Computed values

[ωB97X-D3(BJ)] reaction of VOCl3 with HI to form VOCl2I and HCl in the gas phase: V–Cl interatomic distance for the bond that reacts in the first reactant = 2.12 Å, Mayer bond order (MBO) of the reactive V–Cl bond in the first reactant = 1.12, Hirshfeld charge of V in the first reactant = 0.45 e, second reactant's reacting H–I bond length = 1.61 Å, Mayer bond order (MBO) of the reactive H–I bond in the second reactant = 0.99
[ωB97X-D3(BJ)] VCl3 + CH3Cl abstraction channel of the gas-phase VCl4 + CH3 reaction: V–Cl interatomic distance for the bond that reacts in the first reactant = 2.12 Å, Mayer bond order (MBO) of the reactive V–Cl bond in the first reactant = 1.20, Hirshfeld charge of V in the first reactant = 0.34 e
[ωB97X-D3(BJ)] reaction of VCl4 with SiHCl3 to form V(SiCl3)Cl3 and HCl in the gas phase: V–Cl interatomic distance for the bond that reacts in the first reactant = 2.12 Å, Mayer bond order (MBO) of the reactive V–Cl bond in the first reactant = 1.20, Hirshfeld charge of V in the first reactant = 0.34 e, second reactant's reacting H–Si bond length = 1.47 Å, Mayer bond order (MBO) of the reactive H–Si bond in the second reactant = 0.94